GeSe glass, reaction Ge-Se + H2 → Ge-H + H-Se of one molecule with one Ge-Se bond, at one 2.38 Å bond picked as typical, with the attacked Ge bonded to 2 Se and 2 Ge, and the leaving Se to 2 Ge at an angle of 105° to the bond, before the molecule comes | r²SCAN+rVV10 (remark: a learned potential made the glass) | Bader charge on the attacked Ge atom: 0.46 e | QTAIM charge of the leaving Se atom: -0.56 e
non-crystalline In–Ga–Zn oxide with [In]:[Ga]:[Zn] = 3:2:1, O atom (bonded to 3 In; 3.80 Å from the defect) at interstitial H (charge -1; as H on metal; nearest metals In at 1.8 Å, Ga at 2.4 Å, Ga at 2.9 Å, In at 2.9 Å and Zn at 3.0 Å) | HSE06 on r²SCAN geometries (remark: such values missed their lab check; a learned potential made the glass; usually not the lowest form at this charge) | nuclear quadrupole coupling constant C_Q of ¹⁷O: 5.96 MHz
As2Se3 glass, one He atom, at rest in the lowest-energy site of one cell, centered 3.1 Å from the nearest atom of the pristine glass, shortest contact He–As 3.20 Å | r²SCAN+rVV10 (remark: a learned potential made the glass) | net Bader charge of the helium atom: -0.02 e | maximum displacement magnitude among the glass matrix atoms: 0.26 Å | strain energy E_strain of the host glass: 0.01 eV
diamond cubic Si (Fd-3m), Bi on Si's site next to S on Si's site, charge 0, Cs but nearly C3v symmetry, atom: the defect's S, with 3 Si as neighbours | HSE06 at r²SCAN's lattice | Einstein frequency along the stiffest axis (all other atoms fixed, 64-site supercell, single k-point): 297 cm^-1
Ti on an Al site at the Σ7 (321)[-111] symmetric tilt grain boundary of CsCl-structured RuAl, Γ = 1/1.00 atoms/nm² | RPBE (remark: not checked against measurements) | free-surface minus interface segregation energy per solute atom (Rice-Wang, negative = embrittling), with the most stable site on either fracture surface: -0.08 eV
the reaction Ni(dmap)2* → Ni(CH3N(CH3)CH2C(CH3)O)(dmap)* + H* on Al/Ni-terminated NiAl(110) precovered with 2.4 CH3 per nm², 1.64 nm² cell, dmap: 1-dimethylamino-2-propoxide | harmonic transition-state theory on rev-vdW-DF2 (remark: this method missed its lab check on clean surfaces' barriers; any barrier to entering the layer is left out; may be too fast, as any rise to the separated fragments isn't counted) | log10 of the reactive uptake coefficient at 300 °C, excluding site blocking by the layer: 0.0
4H-SiC (P63mc), Al_{Si}-O_{i} complex, 4H polytype, charge +1, Cs symmetry, local vibrational mode: the highest of 4, mainly a stretch of C-O | DFT-r2SCAN | isotopic shift in harmonic frequency when the defect's ¹⁶O is replaced by ¹⁸O: -28.2 cm^-1 | ¹²C→¹³C isotope shift of the harmonic frequency for one C atom 1.33 Å from the defect's O: -27.5 cm^-1
hydroxylated α-cristobalite SiO2(101) (single silanols, 4.9 OH/nm²), reaction O-H* + Ti(C5Me5)(OMe)3 → O-Ti(C5Me5)(OMe)2* + MeOH (first ligand exchange), cell area 1.63 nm² | HSE06-D3(BJ)//r²SCAN+rVV10 (remark: not checked against measurements) | energy of adsorption of the unreacted species (exothermic taken as negative): -1.33 eV | E_rxn (non-interacting reactants to non-interacting products): -1.23 eV | reaction energy ΔE at the best site sampled, with reactants and products at infinite separation: -1.39 eV | reaction energy from isolated reactants to adsorbed products (before desorption): -1.59 eV | desorption energy of the gas-phase product: 0.36 eV
clean (10-10) facet of AlN, ordered monolayer of the phosphonic acid C11H25O3P (R-PO(OH)2 → RPO3H* + H*, R = undecyl, H* on a surface anion), 4.32 × 10¹⁴ molecules/cm², 2 per cell | r²SCAN+rVV10 on rev-vdW-DF2 geometries (remark: not checked against measurements; protons moved, so the layer isn't quite the equation's product; the molecules pull a cation off the surface, and may etch it) | energy of reaction per attached molecule starting from the unfunctionalised substrate and the gas (negative if downhill): -6.83 eV
reaction Sc(acac)3* → Sc(CH3C(O)CHC(CH2)O)(acac)2* + H* on Al/Sc-terminated Al3Sc(111) precovered with 4.9 CH3 per nm², 2.03 nm² cell, acac: acetylacetonate | harmonic transition-state theory on RPBE//rev-vdW-DF2 (remark: may be too fast, as any rise to the separated fragments isn't counted; the reactant is unbound in this method, so this means little) | 200 °C forward rate constant, log10(k/s⁻¹): 1.8 | 300 °C forward rate constant, log10(k/s⁻¹): 3.8 | 400 °C forward rate constant, log10(k/s⁻¹): 5.2
cluster of 5 bismuth atoms on the molybdenum (110) surface with half a monolayer of oxygen ordered (2×1) in threefold hollow sites, lowest in energy among the flat-lying isomers | r²SCAN+rVV10 (remark: the flat form isn't level) | r_min(Bi-Bi) within the cluster: 3.01 Å | min. distance to a surface oxygen atom: 2.34 Å | q_B(cluster): 0.55 e | Hirshfeld-partitioned net spin moment on the supported cluster: 0.0 μ_B | adhesion energy relative to the free cluster frozen in its supported geometry (positive = bound): 7.16 eV
hexagonal BN, Mg_{B}-V_{N} complex, at the measured lattice, charge +1, spin 1/2, about Cs symmetry, nucleus: N with 3 B at 1.44 Å, 2.44 Å from the atom with the most spin, mean of 2 alike | DD-PBE0 on HSE06 geometries | ¹⁴N Fermi contact hyperfine constant: 4.95 MHz | dipolar hyperfine coupling T of ¹⁴N (A∥ = A_iso + 2T): 1.60 MHz | ¹⁴N NQCC: 0.20 MHz | Voronoi spin population of the atom: 0.026 electrons
H_i near the interface of Al0.25Ga0.75As grown pseudomorphically on GaAs(001), 5.6 Å into the Al0.25Ga0.75As from interface 1, bonded to 1 As + 1 Ga at charge +1, bonded to 1 Al at charge -1 | DFT-HSE06 (remark: one site in one model; its depth differs with its charge) | d_min of the H atom (bond to Al, q = -1): 1.690 Å
alpha-NbO2, point defect P_{O}, Wyckoff position 16f, coordinated by 3 Nb at 2.04 Å on average | r²SCAN with HSE06 band edges (remark: a charge may not be stable; this method missed its lab check) | acceptor ionization energy (-/0): 1.08 eV | transition level ε(-/0) measured down from the CBM: 0.42 eV
HfSiO4 (I41/amd), Co on Hf's site, net spin 5 μB at charge 0 and 4 μB at charge -1 | DD-r²SCAN (remark: such values missed their lab check) | vertical PL energy, conduction band electron captured by the defect at q = 0: 5.51 eV | E_opt (vertical), electron photoionization to the conduction band from charge -1: 8.06 eV | vertical transition energy for radiative hole capture, initial charge state -1: 0.52 eV | vertical photoionisation energy for hole release from charge state 0: 3.07 eV
the reaction Al(iPr-amd)I2* → AlI2* + iPr-amd* on Al/Cu-terminated θ-CuAl2(101), iPr-amd: N,N'-diisopropylacetamidinate | RPBE//rev-vdW-DF2 (remark: this method puts whole depositions too far uphill) | Δ_rE for separately adsorbed species: 0.00 eV